DFT results

r2SCAN+rVV10 gives Cu_Ti in tetragonal PbTiO3 (1 in 8) a ΔE_sub of 10.0 eV. r²SCAN gives Sb_Ru in hexagonal Ti4RuAlN2 (space group P-6m2, No. 187) (1 in 4) (remark: doubtful) a ΔE_sub of -0.3 eV. GGA-PBEsol predicts that Cd_Cr in cubic CrRh3 (space group Pm-3m, No. 221) (1 in 8) has a ΔE_sub of 0.6 eV. GGA-PBEsol gives In substituting for Sb in Sc3Hf2Sb3 (space group P63/mcm) (1 in 12) a ΔE_sub of 1.2 eV. r²SCAN gives Pt_Fe (next to 4 Fe and 4 Si) in cubic Fe3Si (space group Fm-3m, No. 225) (1 in 24) (remark: doubtful) a ΔE_sub of -0.8 eV. r2SCAN+SOC predicts that Sn substituting for Sb (site 4 of 7) in In5Al3PSb7 (space group Pm) (1 in 14) (remark: doubtful: it includes the strain energy of another functional's geometry) has a ΔE_sub of 1.0 eV. r²SCAN predicts that Ga substituting for B in Al6BAs7 (space group R3m) (1 in 4) has a ΔE_sub of -2.4 eV. r2SCAN+SOC predicts that In_Si (site 2 of 3) in orthorhombic BaSi6 (space group Cmcm, No. 63) (1 in 36) has a ΔE_sub of 0.1 eV. PET-OMat-S (machine-learned potential) gives Pt_Ni in tetragonal BaIrNiSi2 (space group I-4m2, No. 119) (1 in 5) a ΔE_sub of -0.8 eV. DFT-LDA predicts that Al_Pt in rhombohedral PtTe (space group R-3m, No. 166) (1 in 14) (remark: doubtful: it includes the strain energy of another functional's geometry) has a ΔE_sub of 0.3 eV. r2SCAN+rVV10 gives Pb_Sn in tetragonal HfCuSn (space group I4/mmm, No. 139) (1 in 10) a ΔE_sub of 0.9 eV. PET-OMat-S (machine-learned potential) predicts that Cd_Sc (site 2 of 3) in B-type Sc2O3 (1 in 18) has a ΔE_sub of 7.1 eV. GGA-PBEsol gives Ni_Zn in tetragonal Ir3ZnGa2 (space group P4/mmm, No. 123) (1 in 4) a ΔE_sub of 1.0 eV. DFT-LDA predicts that Ga_In (site 2 of 6) in trigonal In6Se5S (space group P3m1, No. 156) (1 in 18) (remark: doubtful: it includes the strain energy of another functional's geometry) has a ΔE_sub of -0.1 eV. MACE-MPA-0 (machine-learned potential) predicts that Sn_Zr in rhombohedral Zr2Ti2VN5 (space group R-3m, No. 166) (1 in 8) has a ΔE_sub of 5.8 eV. r2SCAN+rVV10 predicts that Zn_Al in beta-Mn-type Mo3Al2C (1 in 16) (remark: doubtful: the cells may differ in a second way, such as a distortion that only some of them made, so their differences needn't come from the stated change) has a ΔE_sub of 0.1 eV.